Calculations on the Ca2Ge3O8 (110) surface in C2/m (film thickness 15.4 Å) with LDA yield a calculated energy gap of 3.10 eV.